Computed values

PdSiF6 (space group R-3), at 300 K by r²SCAN => κL 8.2 W/(m K), phonon thermal conductivity of the isotopically pure crystal 8.2 W/(m K), κph with boundary scattering for 100 nm grains 4.8 W/(m K), lattice thermal diffusivity 3.0 mm²/s, ρc_v 2.70 MJ/(m³ K), heat-capacity-weighted anharmonic linewidth-to-frequency ratio in percent 2.2